Calculations on B<sub>3</sub>N<sub>2</sub>P (P-6m2) with PET-OMat-S (machine-learned potential) (remark: doubtful: it includes the strain energy of another functional's geometry) yield an E<sub>form</sub> of -0.29 eV per atom.
With PET-OMat-S (machine-learned potential), we obtain for ZnGa2Te4 (Fmm2) an atomic volume of 31.5 Å³/atom.
Calculations on In3AlSbN3 (Pmm2) with PET-MAD-S 1.6 (machine-learned potential) yield an atomic volume of 17.9 Å³/atom.
Calculations on AlNbO<sub>4</sub> (P-4m2) (12 GPa) with mBJ (remark: doubtful) yield a hole eff. mass (directional harmonic avg.) of 1.221 m0.
With GGA-PBE, we obtain for LiRhCuBi (F-43m) an E<sub>form</sub> of -0.07 eV per atom.
With HSE06@PBE, we obtain for LiLaW<sub>2</sub>O<sub>8</sub> (I-4) a calculated band gap of 5.91 eV.
With HSE06, we obtain for a nanosheet of GeSe an ionization energy of 4.41 eV.
Calculations on SbVC<sub>2</sub> (R3m) with r2SCAN+rVV10 (remark: doubtful: the cell is unstable against strain in DFT) yield an elastic stiffness coefficient c<sub>11</sub> of 236.1 GPa, an elastic stiffness coefficient c<sub>12</sub> of 97.13 GPa, an elastic stiffness coefficient c<sub>13</sub> of 5.26 GPa, an elastic stiffness coefficient c<sub>33</sub> of 34.48 GPa and an elastic stiffness coefficient c<sub>44</sub> of -8.85 GPa.
With LDA, we obtain for YAl<sub>5</sub>N<sub>6</sub> (P3m1) (biaxially strained by +4.5% in the (11-20) plane, cell otherwise fixed) an electron band mass of 0.30 m0.
With r²SCAN, we obtain for IrSn4 (Ccce) (+1.5% biaxial strain in the (001) plane, other dimensions held) a mean distance to the closest neighbouring atom of 2.779 Å, a shortest center-to-vertex distance in the Ir coordination polyhedron of 2.779 Å and a d<sub>max</sub> from Ir to its first coordination shell of 2.784 Å.
Calculations on ThGe2 (I41/amd) (-0.75% biaxial strain in the (001) plane) with r²SCAN yield a unit-cell edge length a of 4.008 Å, a lattice constant c of 17.03 Å, a ρ of 9.160 g/cm3, a mean distance to the closest neighbouring atom of 2.723 Å, a shortest center-to-vertex distance in the Ge coordination polyhedron of 2.510 Å and a d<sub>max</sub> from Ge to its first coordination shell of 2.746 Å. In experiments on unstrained ThGe2 (ZrSi2 type, Cmcm), the density is 8.64 g/cm³ (pycnometry). In experiments on unstrained ThGe2 (α, I41/amd), a = 4.141, c = 14.22 Å (x-ray diffraction).
With GGA-PBE, we obtain for Mg2ScNbO6 (P4/mmm) (remark: doubtful) a hole eff. mass (directional harmonic avg.) of 1.825 m0.
Calculations on Hf<sub>2</sub>WTiO<sub>8</sub> (Cmm2) (-2.4% axial strain in the [001] direction) with GGA-PBEsol yield a calculated band gap of 0.00 eV.
With GGA-PBE, we obtain for In2MnPbTe4 (I-42m) a net magnetic moment μ of 0.00 μ_B/atom.
Calculations on B20 CoGe (4 GPa) with r²SCAN yield a lowest ω<sub>opt</sub>(Γ) (< 0 if imaginary) of 146.3 cm^-1.
Calculations on ScYAl<sub>2</sub>N<sub>4</sub> (P-42m) with PET-OMAD-S+D3(BJ) (machine-learned potential) yield an elastic stiffness coefficient c<sub>44</sub> of 32.33 GPa, a Poisson's ratio (Voigt–Reuss–Hill average) of 0.374, a v<sub>L</sub> (polycrystal) of 7.501 km s⁻¹, a transverse acoustic velocity v<sub>T</sub> in polycrystalline form of 3.367 km s⁻¹ and a θ<sub>D</sub> from the mean sound velocity of 483.6 K.